[r²SCAN] amorphous AlCaSrOxNy (Al:Ca:Sr = 78:14:8, O:N = 63:37) (remark: a learned potential made the glass): total dielectric constant (electronic + ionic) = 10.322
[r²SCAN] amorphous AlYSiBaOxNy (Al:Y:Si:Ba = 39:26:18:17, O:N = 59:41) (remark: a learned potential made the glass): total dielectric constant (electronic + ionic) = 12.863
[r²SCAN] amorphous Ge40Se32Si28 (remark: a learned potential made the glass): total dielectric constant (electronic + ionic) = 15.220
[r²SCAN] amorphous Sn0.8Zn0.2O1.8 (remark: a learned potential made the glass): total dielectric constant (electronic + ionic) = 14.444